When an O atom (of a hydroxyl; neighbours Zn at 1.93 Å (which has 4 O), In at 2.13 Å (6 O), Zn at 2.17 Å (5 O); H at 0.979 Å; 0.98 Å from the defect) at interstitial H (charge +1; as a hydroxyl; nearest metals Zn at 2.2 Å, Zn at 2.4 Å, In at 2.5 Å, Ga at 2.7 Å and Ga at 2.8 Å) in amorphous InGaZnO4 (smeared by 1 eV, energy axis anchored to the peak position measured for ZnO) is calculated with LAK with a full core hole on r2SCAN geometries (remark: not checked against measurements; a learned potential made the glass), the oxygen K-shell absorption cross-section σ at the spectrum's only peak is 1.25 Mb.